Computed values

At the PET-MAD-S 1.6+D3(BJ) (machine-learned potential) level, Bi3SbSe3Te3 (space group R3m) shows a lowest Γ-point phonon frequency excluding acoustic modes (imaginary reported as negative) of 17.15 cm-1.

According to optPBE-vdW, cubic CaSiO3 perovskite (space group Pm-3m) (+4.5% biaxial strain in the (110) plane, other dimensions held) has a lowest Γ-point phonon frequency excluding acoustic modes (imaginary reported as negative) of 93.11 cm-1.

According to DFT-PBEsol, SnSrF6 (space group R-3m) has a lowest Γ-point phonon frequency excluding acoustic modes (imaginary reported as negative) of -57.68 cm-1, a direction-averaged optical dielectric constant of 2.400, a polarization-averaged long-wavelength refractive index of 1.549 and a n_e − n_o of 0.039.

At the hybrid DFT (HSE06) level, Al3Pt5 (space group Cmmm) shows a lowest Γ-point phonon frequency excluding acoustic modes (imaginary reported as negative) of 44.74 cm-1.

At the DFT-PBEsol level, Cd2CaCs2S4 (space group C2/m) (+1.2% uniaxial strain along [100]) shows a lowest Γ-point phonon frequency excluding acoustic modes (imaginary reported as negative) of 41.16 cm-1, a direction-averaged optical dielectric constant of 4.802 and a polarization-averaged long-wavelength refractive index of 2.191.

According to HISS, La3As2Se (space group Immm) has a lowest Γ-point phonon frequency excluding acoustic modes (imaginary reported as negative) of 90.44 cm-1.

At the DFT-PBEsol level, ZnMg2O3 (space group I4/mmm) (-1.2% uniaxial strain along [110]) shows a lowest Γ-point phonon frequency excluding acoustic modes (imaginary reported as negative) of 154.5 cm-1, a Tr(κ_L)/3 at 300 K of 19.85 W m⁻¹ K⁻¹, a phonon thermal conductivity perpendicular to the c-axis at 300 K of 22.74 W m⁻¹ K⁻¹ and an average lattice thermal conductivity of the isotopically pure crystal at 300 K of 20.52 W m⁻¹ K⁻¹.

At the MACE-MPA-0 (machine-learned potential) level, Al4GaP3As2 (space group R3m) shows a lowest Γ-point phonon frequency excluding acoustic modes (imaginary reported as negative) of 56.01 cm-1.

According to DFT (r2SCAN), LaHS2 (space group P21/m) (-1% uniaxial strain along [100]) has a lowest Γ-point phonon frequency excluding acoustic modes (imaginary reported as negative) of 70.49 cm-1.

At the MACE-MPA-0 (machine-learned potential) level, SnCd3Se4 (space group I-42m) (+1% uniaxial strain along [100]) shows a lowest Γ-point phonon frequency excluding acoustic modes (imaginary reported as negative) of 27.63 cm-1.

According to DFT (LDA), AgLi2LaP2 (space group P-3m1) has a lowest Γ-point phonon frequency excluding acoustic modes (imaginary reported as negative) of 68.12 cm-1.

At the SevenNet-0 (machine-learned potential) level, CaAuCuGe2 (space group I-4m2) shows a lowest Γ-point phonon frequency excluding acoustic modes (imaginary reported as negative) of -32.67 cm-1.

At the MACE-MPA-0 (machine-learned potential) level, PtSrBaGe (space group R3m) shows a lowest Γ-point phonon frequency excluding acoustic modes (imaginary reported as negative) of 55.38 cm-1.

According to hybrid DFT (HSE06), Al3GaSb2Bi2 (space group Fmm2) (-2% uniaxial strain along [010]) has a lowest Γ-point phonon frequency excluding acoustic modes (imaginary reported as negative) of 53.74 cm-1.

At the PET-OMAD-S (machine-learned potential) level, Mo5Nb3 (space group C2) shows a lowest Γ-point phonon frequency excluding acoustic modes (imaginary reported as negative) of 166.6 cm-1.

At the PET-MAD-S 1.6 (machine-learned potential) level, Al3Ga4NAs6 (space group R3m) shows a lowest Γ-point phonon frequency excluding acoustic modes (imaginary reported as negative) of 32.11 cm-1.